Calculated properties

At the DFT (r2SCAN) level, AgAuCuZn (Pmmm, orthorhombic) shows a density of states N(E) averaged over approximately EF ± 0.2 eV of 0.273 states/eV per atom, a mean magnitude of the group velocity on the Fermi surface of 11.12 10⁵ m/s, a Drude ħω_p (rms average over x, y and z) of 8.616 eV and an orientationally averaged ρλ figure of merit of 8.178 10⁻¹⁶ Ω m².

At the PET-OMAD-S (machine-learned potential) level, LaCu (Pnma) (remark: doubtful: it relaxed to a cell whose proportions differ from the given one's by over 8%) shows an atomic volume of 23.3 Å³ per atom.